Calculated properties

r2SCAN gives the Mn₄Co (101̄4) surface (R3̄m, no. 166) a surface energy of 1.9 J m⁻².

r2SCAN predicts that SrLa₃SbSe₄ (R3, no. 146) has an average volume per atom of 30 Å³ per atom.

r2SCAN+rVV10 gives MnAlSiPS3 (P3m1) a shear elastic modulus of 27 GPa and an E-modulus of 68 GPa.

r2SCAN gives Co₃NiSb₄ (P3̄m1, no. 164) a K0 of 114 GPa.

r2SCAN gives NiTi2NbN4 (Cm) a theoretical density of 5.88 g/cm3, an E_coh of 6.19 eV atom⁻¹ and a total density of states (TDOS) at EF of 0.18 per eV per atom.

r2SCAN+U predicts that NiScRhO₅ (Cc, no. 9) has a maximum local magnetic moment of 1.53 μB, a saturation magnetic polarisation Js of 0.00 T and an energy advantage of parallel spin alignment over the best alternative arrangement of -48 meV per magnetic atom.

r2SCAN gives BaZnSnSe₄ (Fdd2, no. 43) a computed Eg^dir of 2.20 eV.

r2SCAN+rVV10 predicts that TcCCl₇ (P1̄, no. 2) has an average volume per atom of 23 Å³ per atom.